compound; symmetry; functional; remark; net magnetic moment [μB/atom]
Co7NiSi16; Fm-3m; r²SCAN; -; 0.00
NdCuO3; R-3c; r2SCAN+U; 4f moments left out; 0.00
AgInSe2; R-3m; r2SCAN+rVV10; -; 0.00
BaY3Te4; P63mc; r2SCAN+rVV10; -; 0.00
MgCrVF6; Pmn21; r²SCAN; -; 0.00
CaAl2SiS6; Cmce; r²SCAN; -; 0.00
Cu2VTe2; P-3m1; HSE06+D3; -; 0.00
SnWO4; C2/c; r²SCAN; -; 0.00
SrCaAuSb; P4/nmm; r2SCANh; -; 0.00
LiBe2BO4; I-4; r²SCAN; -; 0.00
NaSmW2O8; I-4; r²SCAN; 4f moments left out; 0.00
ScTi4C4O; I4/mmm; r²SCAN; -; 0.00
Co2Ni; I4/mmm; r²SCAN; -; 1.48
NaScTiO4; Pnma; r²SCAN; -; 0.00
TlNbO3; Fd-3m; r2SCANh; -; 0.00
Cu3Ge18O32; Cm; r²SCAN; -; 0.00